Calculated properties

| formula | system | functional | remark | binding energy E$_b$ of the carbon 1s level with respect to the vacuum level of the surface without adsorbates (calibrated to one measured line) [eV] |
|---|---|---|---|---|
| amorphous SiO2 with 4.1 OH per nm² | C atom (in a molecule with no bond to the surface; bonded to 3 F and C) of intact adsorbed CF3COOH, coverage 0.69 per nm² | r2SCAN ΔSCF on r2SCAN+rVV10 geometries | its lab check passed, but had no case like this; one small patch, and a learned potential made the glass; the surface is metastable, as it has a lower form | 298.27 |